Simulation summary

Within r²SCAN, the v_O-v_Si complex in disilicon dinitride oxide (Si₂N₂O) (#36) (remark: v_O–v_Si(-3) may not be converged) is found to have a (−3/−2) charge transition level above the VBM of 3.44 eV. Within r²SCAN, the CaSnO₂S (100) surface (#99) (outermost layer a half layer of SnOS, subsurface CaO, from the bulk band edges) is found to have a VBM depth below vacuum of 6.19 eV. Within DD-RSH-CAM, the v_O defect in Y₃AlO₆ (#36) (site 8b at 0.16 0.02 0.27) (remark: further charges may be stable) is found to have a (−2/−1) charge transition level above the VBM of 7.05 eV and a (−2/−1) charge transition level below the CBM of 0.46 eV. The Al_Ti-Y_Ti complex in anatase (titanium(IV) oxide) was studied in HSE06 (remark: the host may rearrange around Y_Ti(+1)), where its complex binding energy for Al_Ti⁻¹ + Y_Ti⁺¹ → (Al_Ti-Y_Ti)⁰ (> 0 is attractive) equals 0.76 eV. the double perovskite La₂CoIrO₆ (113̄) surface (outermost layer O, subsurface 3 O) was studied in r²SCAN, where its local moment on the cobalt atoms nearest the surface equals 2.54 μB and its local moment on the iridium atoms nearest the surface equals 0.39 μB. the Ca₃PtZn₃ (100) surface (#12) (outermost layer Ca, subsurface Zn) was studied in r²SCAN, where its mean of the two principal surface stresses (tension positive) equals 0.1 N/m. The As_Se defect in AgGa₂AsSe₂ (#119) was studied in DD-RSH-CAM (remark: further charges may be stable), where its (−1/0) charge transition level above the VBM equals 0.91 eV and its (−1/0) charge transition level below the CBM equals 0.28 eV. The random-alloy phase of CuAlₓGa₁₋ₓTe₂ (x = 0.5) (#122) was studied in HSE06, where its gap from the valence-band maximum to the conduction-band edge at zone-boundary k = (0.5, 0.5, 0) equals 1.81 eV and its E_c(k ≈ (0.06, 0, 1)) − E_VBM equals 1.94 eV. The (011) surface of Mn2FeAl (Imm2) (ending in Mn over Mn and Fe and, on the other side, ending in Al over Fe) was studied in r²SCAN, where its averaged surface energy E_surf equals 2.15 J/m² and its azimuthally averaged mean surface stress (tensile > 0) equals 1.0 N/m. Within r²SCAN, the (001) surface of Bi2Te2O7 (C2/m) (ending in half a plane of O over Te, from the bulk band edges) is found to have a VBM depth below vacuum of 5.32 eV. the V₂Pd₃ (103) surface (#139) (outermost layer Pd, subsurface V, Pd and V) was studied in r²SCAN, where its change in distance of the outermost Pd atoms from the slab midplane on relaxation equals -0.01 Å. Ba and Cu on each other's sites in BaCu2P4 (Fddd) (charge: 0) was studied in r²SCAN, where its close anti-site pair energy equals 4.29 eV. The F_S defect in Ag₁₀Si₃S₁₁ (#2) (site 2i at 0.28 0.16 0.61) was studied in HSE06, where its (−1/+1) charge transition level above the VBM equals 1.68 eV and its (−1/+1) charge transition level below the CBM equals 0.33 eV. Within r²SCAN, the Y₃Pd₄ (101̄1) surface (#148) (outermost layer a half layer of Pd, subsurface Pd and Y) is found to have a change in distance of the outermost Pd atoms from the slab midplane on relaxation of -0.43 Å. Within r²SCAN, the Sr₂CaWO₆ (101̄) surface (#14) (outermost layer O, subsurface O, from the bulk band edges) is found to have a VBM depth below vacuum of 6.04 eV. Within HSE06, the (11-20) surface of Ca4PdO6 (R-3c) (ending in Ca2O2 over Ca, from the bulk band edges) is found to have a VBM depth below vacuum of 5.25 eV. Within r2SCAN with HSE06 band edges, the Co_Mg defect in ordered Mg₀.₇₅Hg₀.₂₅S (#31) (site 2a at 0 0.17 0) is found to have a free-to-bound emission linewidth at 300 K (electron capture in charge state +1) of 0.35 eV. Within HSE06, the Li₃Sr₂NbN₄ (001) surface (#58) (outermost layer Li₂SrN₂, subsurface Li₂Sr₂Nb₂N₄, from the bulk band edges) is found to have a VBM depth below vacuum of 3.39 eV. Within HSE06, Sn vacancy in Cu4SnP10 (R3m) (remark: further charges may be stable) is found to have a (−1/0) charge transition level above the VBM of 0.02 eV, a (−1/0) charge transition level below the CBM of 1.02 eV, a (−2/−1) charge transition level above the VBM of 0.09 eV and a (−2/−1) charge transition level below the CBM of 0.95 eV. The C_O-N_O complex in monoclinic hafnium dioxide was studied in HSE06 (remark: a level of C_O–N_O may be missing), where its complex binding energy for E_F at midgap (> 0 is attractive) equals 2.80 eV, its complex binding energy for E_F at the CBM (> 0 is attractive) equals -0.54 eV and its complex binding energy for neutral pair from neutral constituents (> 0 is attractive) equals 3.05 eV. Within r²SCAN, the ThMoB₄ (010) surface (#65) (outermost layer Th, subsurface 2 B) is found to have a work function φ of 2.95 eV. Within r²SCAN, a neutral Mg vacancy in LaPrMgPb (F-43m) (Mg-rich) is found to have a formation energy before geometry optimization of 0.34 eV. The Ni_Al defect in BaSr₂AlO₄F (#140) was studied in r2SCAN with HSE06 band edges, where its (0/+1) charge transition level above the VBM equals 0.88 eV, its (0/+1) charge transition level below the CBM equals 5.24 eV, its (−1/0) charge transition level above the VBM equals 2.69 eV, its (−1/0) charge transition level below the CBM equals 3.42 eV, its (−2/−1) charge transition level above the VBM equals 4.53 eV and its (−2/−1) charge transition level below the CBM equals 1.59 eV. Within r²SCAN, the (101) surface of Ta5GeB2 (I4/mcm) (ending in B over Ta) is found to have a work function φ of 4.21 eV. The N_B-N_B complex in h-boron nitride was studied in r²SCAN (remark: the host may rearrange around N_B–N_B(-1)), where its (−1/0) charge transition level above the VBM equals 3.95 eV. Within r2SCAN with HSE06 band edges, Mg on Y's site in scheelite-type YVO4 (I41/a) (in the growth that favours it most) (remark: further charges may be stable) is found to have a formation energy at the VBM for charge state +1 of 2.99 eV, a formation energy at the VBM for charge state 0 of 2.69 eV and a formation energy at the VBM for charge state -1 of 3.44 eV. Within r²SCAN, the ordered Sr₀.₅Ca₀.₅N (001) surface (#12) (outermost layer Ca, subsurface N, from the bulk band edges) is found to have a conduction band minimum below the vacuum level of 1.36 eV. Within r2SCAN with HSE06 band edges, the N_O defect in Sr₄Hf₃SnO₁₂ (#2) (site 2i at 0.22 0.28 0.46) is found to have a (0/+1) charge transition level above the VBM of 1.48 eV, a (0/+1) charge transition level below the CBM of 4.45 eV, a (−1/0) charge transition level above the VBM of 2.25 eV and a (−1/0) charge transition level below the CBM of 3.68 eV. Within r²SCAN, the v_Mg⁰ defect in AgMg₂GaS₄ (#121) (Mg-rich) is found to have a formation energy before geometry optimization of 6.03 eV and a net magnetic moment change Δμ of 2 μB. Within r²SCAN, the (101) surface of Ca2Cu2Ga (Immm) (ending in 2 Cu over Ca) is found to have a work function φ of 3.83 eV. A neutral Ni vacancy in Y10NiAl3 (P63/mmc) (Ni-rich) was studied in r²SCAN, where its formation energy before geometry optimization equals 1.56 eV and its net magnetic moment change Δμ equals 1.9 μB. Within r²SCAN, the random-alloy phase of Sc₂S₁.₁Se₁.₉ (#70) is found to have a formation enthalpy of -2.05 eV per atom.